Simulation summary

Within r2SCAN+rVV10, Tl(0001) on GaN(10−10) (wurtzite structure) (remark: this method failed its lab check) is found to have an interface separation energy of 0.99 J/m^2, an interfacial work of adhesion (bounded above by 2γ of the metal) of 0.94 J/m^2 and a wetting angle θ of 0 degrees.
ZrNBr on ZrSe3 was studied in r2SCAN+rVV10 with HSE06 band edges, where its Ec(top layer) - Ec(bottom layer) equals 0.145 eV.
Within r2SCAN+rVV10, a cubic YMg(100)/cubic ZnGa₂O₄(100) stack is found to have a closest atomic contact across the interface of 2.10 Å and an interface dipole barrier of -1.92 eV.
H-terminated diamond(110) with a Hf₂Pd overlayer was studied in r2SCAN with HSE06 band edges (remark: this method failed its lab check), where its φBn equals 4.80 eV and its φBp equals 0.49 eV.
Within r2SCAN+rVV10, a trigonal Te(101̄0)/rhombohedral RbSmSe₂(101̄4) stack is found to have a work of separation per unit area of 0.37 J/m^2, a closest atomic contact across the interface of 3.01 Å and an interface dipole barrier of 0.74 eV.
Within r²SCAN, Nb in contact with a-Al₂O₃ (remark: a learned potential made the glass) is found to have an electrode work function (WF) after interface cleavage of 3.790 eV and an unrelaxed Wad of 2.509 J/m^2.
Pnma PtGe(001) on Pcca BiGaO3(001) was studied in r2SCAN+rVV10 (remark: this method failed a lab check: work of separation), where its work of separation per unit area equals 0.82 J/m^2.
a delafossite PtCoO₂(0001)/tetragonal SnO₂(101) stack was studied in r2SCAN+rVV10, where its closest atomic contact across the interface equals 1.98 Å and its interface dipole barrier equals -1.81 eV.
orthorhombic Nb₃B₄(101)/C-type Lu₂O₃(110) was studied in r2SCAN+rVV10 with HSE06 band edges (remark: this method failed a lab check: a barrier's change between two metals on one substrate), where its φBn equals 1.94 eV and its φBp equals 3.77 eV.
Within a dielectric-dependent hybrid + SOC, the Ba₀.₅Sr₀.₅TiO₃/PbZr₀.₂₅Hf₀.₇₅O₃ interface on a (001) PrScO₃ substrate (remark: this method failed a lab check: barrier for electrons) is found to have an Ec(second layer) - Ec(first layer) of 0.178 eV.
Ge(111) with a W₂B overlayer was studied in r²SCAN, where its interfacial energy equals 2.06 J/m^2.
crystalline MoTiN₂ in contact with a-ZrO₂ was studied in r²SCAN (remark: a learned potential made the glass), where its electrode work function (WF) after interface cleavage equals 3.120 eV and its unrelaxed Wad equals 2.136 J/m^2.